First-principles data

Calculations on Zr interfacial diffusion along the coincidence boundary between Cu(111) and 3C-SiC(111) terminated by Si (13:9 heterointerface supercell, azimuthal angle 13.9°, misfit strain of -1.4% and -1.4% accommodated in SiC) with RPBE (remark: the same calculation in r2SCAN missed its lab check; an idealized interface) yield a substitutional zirconium energy relative to the most stable zirconium state there of 0.00 eV.
With r²SCAN, we obtain for Zr diffusing through the bulk of bcc Mo (remark: this method missed its lab check) a substitutional zirconium energy relative to the most stable zirconium state there of 0.00 eV and an energy of substitutional Zr paired with an Mo-site vacancy, relative to the lowest-energy Zr state there of 2.87 eV.
With RPBE, we obtain for Zr diffusion along the symmetrical [11̄0] tilt boundary (Σ = 3, (112) boundary plane) in face-centred cubic Cu (remark: the same calculation in r2SCAN missed its lab check) a substitutional zirconium energy relative to the most stable zirconium state there of 0.00 eV, an energy of substitutional Zr paired with an Cu-site vacancy, relative to the lowest-energy Zr state there of 0.33 eV and a relative energy of the Zr interstitial or interstitialcy, referenced to the most stable Zr state there of 0.92 eV.